DFT results

When the gas-phase oxidative addition Ir(hfac)(CO) + H2 → IrH2(hfac)(CO) (hfac: hexafluoroacetylacetonate) is calculated with PW6B95-D3(BJ)//ωB97X-D3(BJ) (remark: the same calculation in ωB97M-V missed its lab check on transition metals' reaction enthalpies), the 298 K reaction enthalpy is -183.3 kJ mol⁻¹.

We ran r2SCAN+rVV10 on a free-standing (001) film of 6 cation layers cut from tetragonal (P42/nmc) HfO2 (indexed on a 3.6 × 3.6 × 5.2 Å cell, 2×1 cell, bare) (remark: not checked against measurements; it may have no barrier to the lower form; only metastable) and found that its mean bond length in cation plane 1 from each surface, averaged over both sides is 2.034 Å, its mean bond length in cation plane 2 from each surface, averaged over both sides is 2.096 Å and its mean bond length in cation plane 3 from each surface, averaged over both sides is 2.122 Å.

When orthorhombic Pca2_1 Hf0.5Zr0.5O2 with Y and Sc on 3.12% and 3.12% of the cation sites and compensating V_O on 1.56% of the O sites (stress-free, single Hf15Zr15YScO63 special quasirandom structure, collective polarization reversal through the nonpolar tetragonal intermediate) is calculated with HSE06 on r2SCAN+rVV10 geometries (remark: not checked against measurements), the ferroelectric switching energy barrier is 45.8 meV per formula unit.

We ran ωB97M-V without VV10//ωB97X-D3(BJ) on gaseous AsH(OH) (name: hydrido(hydroxo)arsenic) (remark: not checked against measurements) and found that its mean static electronic polarizability volume α′ is 5.67 Å³.

When the reaction PH3(g) → PH2* + H* (dissociative adsorption) at the two atoms of one dimer (bare Ge and bare Ge) on clean Si(001)-2×1, with its top two layers of Ge (2.36 nm² cell) is calculated with transition-state theory on r2SCAN+rVV10 (remark: this method missed its lab check on barriers), the log10 k_ads→TS (k in s⁻¹) at 800 °C is 8.2 and the log10 k_ads→TS (k in s⁻¹) at 1000 °C is 8.9.

We ran RPBE//rev-vdW-DF2 on the loss of one H atom from adsorbed CH2CH2CH2C to the Ir(111) surface, leaving CHCH2CH2C* and H* (remark: not checked against measurements) and found that its energy of reaction with all species adsorbed separately is 0.15 eV.

When a Cl atom (bonded to 3 Mo of the surface; one of 3 alike) of reacted InCl3 (split into In (on Mo) and 3 × Cl (on Mo)) on bare Mo(110) (coverage 0.89 per nm²) is calculated with r2SCAN ΔSCF on r2SCAN+rVV10 geometries (remark: not checked against measurements; other products may be lower), the Cl 2p3/2 core-level shift (CLS) from Cl bound to In in gas-phase InCl3 after conversion to the vacuum scale by adding the adsorbate-free surface's work function is -1.94 eV, the Cl 2p3/2 XPS shift due to initial-state effects, relative to In-bound Cl in InCl3 vapor, after adding the work function of the surface without adsorbate is 0.95 eV and the final-state component ΔE_final of the Cl 2p3/2 shift from Cl bonded to In in InCl3 gas, after addition of the work function of the surface without adsorbate is -2.89 eV.

We ran ωB97M-V/SMD//B3LYP-D4 on the third intermediate in the aqueous cleavage of the Si-H bond of Si(SiH3)(NH2)(OH)-H (a cluster model of silicon with nitrogen) by F⁻ (3 further explicit waters, etchant at 1 mol/L, associative path; at this point: adduct) and found that its Wiberg bond order between the central Si and the leaving H is 0.76, its IAO atomic charge at the Si centre is 1.31 e, its IAO atomic charge on the departing H atom is -0.31 e and its new-bond Si–F Wiberg index is 0.44.

We ran RPBE at r2SCAN's lattice on N on O's site next to a vacancy of Sc in cubic Sc2O3 [Ia-3] (charge +2, C1 symmetry, local vibrational mode: the 2nd highest of 3, an asymmetric O-N-O stretch) (remark: its lab check passed, but had no case like this) and found that its harmonic frequency ω is 1184 1/cm.

When ZrO2, tetragonal, S.G. P42/nmc (coherent with the (101) plane of the polar phase at +3% biaxial strain, in its own most stable orientation) is calculated with DFT-r2SCAN (remark: the same calculation in r2SCAN+rVV10 missed its lab check; the tetragonal cell is distorted, and is tetragonal only on average), the orientationally averaged static dielectric constant, clamped cell is 27.8, the static κ normal to the film at fixed strain, fourfold axis about 45° off the film normal is 25.4, the minimum principal static dielectric constant (clamped, constant strain) is 18.5, the intermediate principal value of the clamped static dielectric tensor is 31.9 and the largest principal static dielectric constant at fixed strain is 33.0.

When the etch step (*N)2(*NH)SiH + H2O(g) → (*N)2(*NH)Si(OH) + H2(g) (H2O replacing H) on β-Si3N4(0001) slab capped with 6.0 NH2/nm² and 6.0 NH/nm² (1.50 nm² supercell) is calculated with HSE06-D3(BJ)//r2SCAN+rVV10, the vacuum-referenced energy of the slab's lowest unoccupied state after reaction and desorption of any volatile product is -0.75 eV.

We ran a collision-limit estimate on ωB97M(2)//PBE0-D3(BJ) on the gas-phase reaction CH3Br → CH2Br + H (remark: not checked against measurements) and found that its log10 k_∞ (s⁻¹), upper bound, 200 °C is -29.2, its log10 k_∞ (s⁻¹), upper bound, 300 °C is -21.0 and its log10 k_∞ (s⁻¹), upper bound, 400 °C is -15.2.

We ran PBEsol ΔSCF on r2SCAN+rVV10 geometries on an O atom (bonded to C, and to 2 Cu of the surface) of intact adsorbed HCHO on clean Cu(111) surface (θ = 1.14 nm⁻²) (remark: not checked against measurements) and found that its O 1s core-level shift (CLS) from O bound to C in gas-phase HCHO after conversion to the vacuum scale by adding the adsorbate-free surface's work function is -4.10 eV.

We ran harmonic transition-state theory on optB88-vdW//rev-vdW-DF2 on CH2C(CH)CH2* → CH2CCH2* + CH* on Si-terminated tetragonal WSi2(112) (remark: the same calculation in rev-vdW-DF2 missed its lab check on barriers; the surface itself rearranges; the barrier may be too low, as DFT didn't follow the whole path) and found that its lg(k_rev/s⁻¹) at 300 °C, site-normalised, unit coverages is 1.3.

When MoO2Cl2 adsorbed on a full inhibitor layer of butanal (bound by butanal → C4H7O* + H*; 3.8 per nm²), less one molecule per cell, on clean TiSi2(001) with the C54 structure (1.57 nm² surface unit cell) is calculated with rev-vdW-DF2//r2SCAN+rVV10 (remark: not checked against measurements; includes a rearrangement of the surface; the slab has a lower form), the molecular adsorption energy (negative if bound) is -2.98 eV.

We ran scalar-relativistic MP2 on an isolated neutral Ni–Pb atom pair (lowest-energy state found, separate α and β spatial orbitals) (remark: less sure, as one determinant describes the pair poorly; unlike r2SCAN's) and found that its N_α − N_β at R = 1.2 Å is 0.00, its N_α − N_β at R = 1.4 Å is 0.00 and its N_α − N_β at R = 2.2 Å is 2.